MACE-MPA-0 (machine-learned potential) predicts that orthorhombic B₄Al₂N₃P₃ (space group #21) (remark: doubtful: it relaxed to a cell whose proportions differ from the given one's by over 8%) has an elastic Debye temperature of 652.3 K.
DFT (PBEsol) gives trigonal CdLiKO₂ (space group #156) an elastic Debye temperature of 372.8 K.
DFT (PBEsol) predicts that tetragonal AlRu₂Mo (space group #123) has an elastic Debye temperature of 504.9 K.
DFT (PBEsol) predicts that orthorhombic ordered InAs₀.₆Sb₀.₄ (space group #44) has an elastic Debye temperature of 217.9 K.
DFT (PBEsol) gives tetragonal AlMoNbTi (space group #99) an elastic Debye temperature of 438.7 K.
DFT (PBEsol) predicts that VTi3C4 (space group Cmmm) has an elastic Debye temperature of 968.0 K.
DFT (PBEsol) predicts that MoIr (space group P4/mmm) has an elastic Debye temperature of 466.8 K.
HSE06 hybrid DFT predicts that orthorhombic Ir₂MoHf₃ (space group #65) has an elastic Debye temperature of 320.5 K.